Computed values

When an ordinary Si-O bond near the interface of Al2O3 with Si(001) (0.0 Å into the Si from interface 1, the upper (001) face of Si against Al2O3, total charge 0, reaction: Si-O + HF → Si-F + H-O) is calculated with HSE06 + transition-state theory with a kT/h prefactor (remark: one path at one site in one model; not checked against measurements), the log10 of the zero-point-corrected forward rate per second (at 125 °C) is -16.5, the log10 of the zero-point-corrected forward rate per second (at 400 °C) is -4.3, the log10 of the zero-point-corrected reverse rate per second (at 125 °C) is 1.2 and the log10 of the zero-point-corrected reverse rate per second (at 400 °C) is 6.2.
We ran RPBE on rescaled r²SCAN geometries on a free-standing 1.7 nm diameter [100] nanowire of TaP (I41md) (48 atoms per repeat, as Ta24P24) and found that its density of states at the Fermi level is 0.486 states/(eV atom).
We ran r²SCAN ΔSCF on r²SCAN+rVV10 geometries on a C atom (bonded to 3 H and Al, and to Ge of the surface) of intact adsorbed AlMe3 on adsorbate-free Ge(100) with buckled Ge-Ge dimers in a p(2×2) arrangement (θ = 0.78 nm⁻²) (remark: not checked against measurements; at best metastable, as a reacted form is lower) and found that its core-level C 1s binding-energy shift (relative to C bonded to 3 H and Al in gaseous AlMe3) is -0.13 eV, its initial-state part of the C 1s shift (relative to C bonded to 3 H and Al in gaseous AlMe3) is 2.42 eV and its final-state (screening) part of the C 1s shift (relative to C bonded to 3 H and Al in gaseous AlMe3) is -2.55 eV.
We ran LAK on r²SCAN geometries on an In atom (with a share of the trapped electrons; neighbours O at 2.08, 2.18, 2.21 and 2.23 Å; nearest metal In at 2.99 Å; 1.88 Å from the defect) at an O vacancy with one H 4.0 Å away (charge -1; as H on metal; the missing O was bonded to 4 In; the metals nearest to the vacant site are In at 1.7 Å, In at 1.9 Å, In at 2.0 Å, Zn at 3.7 Å and Ga at 3.8 Å) in amorphous indium gallium zinc oxide with an atomic ratio of In:Ga:Zn = 4:1:1 (remark: such values missed their lab check, which had only other elements; a learned potential made the glass; metals trap two of the electrons, and in HSE06 such forms are almost never as stable as charge +1; the sign means little, as η is near 1) and found that its quadrupole coupling C_Q of ¹¹⁵In is -193 MHz and its field-gradient asymmetry η is 0.96.
When a 6-atom Ti cluster on bare RuAl(110) (unreacted with the surface) is calculated with RPBE (remark: the same calculation in r2SCAN+rVV10 missed its lab check), the energy of the heaped or upright form less the flat-lying form is 1.86 eV.
When the band of the bend of CH bonded to two C and Ir (mixed with the skeletal bend at CH bonded to two C and Ir; the 6th highest in wavenumber of 6 such; one mode per cell) at the reacting site after the step Pt(MeCp)Me3 → Pt(MeCp)Me2* + Me* on clean (111) surface of iridium (1.0 nm² supercell) is calculated with PBEsol (remark: not checked against measurements; other bonds also changed, which the equation doesn't show; the product may have lower forms), the infrared intensity (per cell, field normal to the surface) is 0.6 km/mol.
We ran RPBE on a perfect crystal of hcp Ru (normal tension on (20-21) at 0 K, lateral lattice clamped, no shear, smallest repeating cell (slip-free)) (remark: not checked against measurements) and found that its ideal tensile strength (the highest normal stress) is 43.3 GPa.
When Nb at the fcc Cu Σ5 (210)[001] symmetric tilt GB (lowest-energy site, one solute atom per 0.86 nm²) is calculated with r2SCAN, the shortest Nb-Cu distance from the solute is 2.54 Å, the Bader charge of the Nb solute is 1.19 e and the Voronoi volume of the Nb solute is 14.2 Å³.